{"formula": "Ba2FeIn2O6", "sg": "C2/m, #12", "xc": "PBE+U", "highest spin moment of any atom [μ_B]": 3.600}